Simulation summary

## fluorite CaF$_{2}$, (311) face, t$_{film}$ = 9.8 Å
r²SCAN results
surface energy per unit area: 1.1 J/m^2
experiment: CaF2 (fluorite, Fm-3m): surface energy = 0.45 J/m² (controlled cleavage)

## Ag$_{4}$CuAl$_{3}$ [No. 10], neutral Ag monovacancy (next to 4 Ag, 4 Al and 4 Cu), 32-atom cell, chemical potentials of the pure elements
OFR2 results
remark: doubtful: it includes the strain energy of another functional's geometry
formation enthalpy: 0.8 eV

## Hg$_{2}$As$_{3}$Br [No. 15], (110) face, t$_{film}$ = 12.1 Å
r²SCAN results
electron affinity (EA): 4.5 eV

## Y$_{4}$ScAg$_{5}$ [No. 123], (110) face, t$_{film}$ = 7.4 Å
r²SCAN results
work function Φ: 3.3 eV

## BaCaPt$_{2}$Ga$_{2}$ [No. 164], neutral Ca monovacancy, 24-atom supercell
OFR2 results
D(E) averaged from about 0.4 eV below to about 0.4 eV above E$_{F}$: 0.573 states/eV per atom

## Pt$_{4}$S$_{3}$Se$_{5}$, substitutional Sn impurity at the Pt site (site 3 of 4) in a sheet, 1 in every 12 substituted
r²SCAN results
lattice constant a: 3.647 Å
cell length b: 12.63 Å
thickness t measured between outermost atomic centres: 2.920 Å
⟨d$_{NN}$⟩ (dopant site, 6-fold coordination): 2.662 Å
relative variation of the area per atom: 0.388 %

## Rh$_{2}$AsBi [No. 14], (010) face, t$_{film}$ = 9.8 Å
MVS results
D(E) averaged from about 0.2 eV below to about 0.2 eV above E$_{F}$: 0.371 states/eV per atom

## Ni$_{2}$InSn [No. 25], neutral Sn monovacancy (site 2 of 3), 24-atom cell, chemical potentials of the pure elements
PBEsol results
formation enthalpy: 2.8 eV

## Y$_{2}$Nb$_{2}$C$_{3}$ [No. 12], (001) face, t$_{film}$ = 10.9 Å
PBEsol results
surface energy per unit area: 1.8 J/m^2

## Bi2O2Se [I4/mmm], Sb substituting for Bi, 1 in 18
TASK results
calculated largest E$_{g}$ near the Fermi energy: 1.630 eV
calculated energy separation between the highest filled and lowest empty states: 1.630 eV

## Hf$_{3}$Ti$_{2}$VN$_{6}$ [No. 156], neutral N monovacancy (site 4 of 6), 48-atom cell, chemical potentials of the pure elements
r²SCAN results
remark: doubtful: the cells may be in different spin or electronic states, so their differences needn't come from the stated change
formation enthalpy: 2.4 eV

## YLuO$_{3}$ [No. 8], substitutional Ba impurity at the Lu site (site 2 of 3), 1 in every 6 substituted
r²SCAN+rVV10 results
remark: doubtful: it includes the strain energy of another functional's geometry
substitutional energy: 5.4 eV

## CoMn [No. 221]
PBEsol+DMFT results
largest paramagnetic-state d-shell local moment at long times: 3.245 μ_B
max. d-shell μ$_{inst}$: 3.475 μ_B

## Ba$_{5}$Ag$_{3}$ [No. 69], substitutional Mg impurity at the Ag site (10-fold site), 1 in every 12 substituted
PBEsol results
D(E) averaged from about 0.4 eV below to about 0.4 eV above E$_{F}$: 1.022 states/eV per atom

## Sc2ZnGa [P4/mmm], Si substituting for Ga, 1 in 8
r²SCAN+SOC results
D(E) averaged from about 0.4 eV below to about 0.4 eV above E$_{F}$: 0.564 states/eV per atom

## RhPd$_{4}$Ni$_{4}$, (100)-oriented film, ~8 Å thick, indexed on the ordered crystal's axes
BEEF-vdW results
magnetic moment per atom: 0.6 μB per atom

## Co$_{5}$Ni$_{2}$Ge$_{4}$ [No. 156], neutral Ge antisite on the Co site (next to 1 Co, 6 Ge and 4 Ni), 33-atom supercell
r²SCAN results
mean outward NN displacement Δr around the defect: 0.086 Å
largest displacement of a host atom: 0.308 Å

## Ti$_{3}$Ir$_{2}$In$_{3}$ [No. 189], substitutional Sc impurity at the Ti site, 1 in every 9 substituted
r²SCAN+SOC results
D(E) averaged from about 0.4 eV below to about 0.4 eV above E$_{F}$: 0.423 states/eV per atom

## Zr6AgGa [Pm-3]
PBEsol results
average volume per atom: 20 Å³ per atom

## Co6SiGe2 [P-62m], Al substituting for Ge, 1 in 6
PBEsol results
D(E) averaged from about 0.4 eV below to about 0.4 eV above E$_{F}$: 1.271 states/eV per atom
spin polarisation of the electronic states near the Fermi level: -49.28 %
maximum local spin moment: 0.929 μ_B

## Sc$_{6}$PtCu$_{5}$ [No. 65], (010) face, t$_{film}$ = 6.8 Å
PET-OMat-S (machine-learned potential) results
surface energy per unit area: 1.2 J/m^2

## SnGe$_{3}$ [No. 44], (010) face, 6.8 Å slab, dangling bonds saturated with H
LDA results
calculated energy gap: 0.0 eV

## D022 MoNi$_{3}$, neutral Ni monovacancy (site 1 of 2), 36-atom supercell
r²SCAN results
mean outward NN displacement Δr around the defect: -0.036 Å
largest displacement of a host atom: 0.066 Å

## Ge$_{3}$Si$_{7}$C$_{2}$ [No. 8], substitutional B impurity at the C site (next to 2 Ge and 2 Si), 1 in every 6 substituted
HSE06 results
remark: doubtful: it includes the strain energy of another functional's geometry
substitutional energy: -0.5 eV